Computed values

clean a-InGaZnO4 slab, surface O atom (bonded to 3 Zn, and to Si of the adsorbate; 1.6 Å below the adsorbate-free surface's top heavy atom) beside intact adsorbed SiCl4, coverage 0.86 per nm² by r²SCAN+rVV10 (remark: one small patch, and a learned potential made the glass; at best metastable, as a reacted form is lower) -> shortest bond length O-Zn 1.98 Å, longest bond length O-Zn 2.07 Å, bond length O-Si (to the adsorbate) 1.74 Å